{"formula": "amorphous InGaZnO4 (cooled at 270 K/ps)", "case": "Ga atom (bonded to 4 O at 1.80 to 1.88 Å), defect-free, quenched sample 8", "xc": "LAK on r2SCAN geometries", "remark": "such values missed their lab check; a learned potential made the glass", "⁷¹Ga quadrupolar coupling constant C_Q [MHz]": -16.3}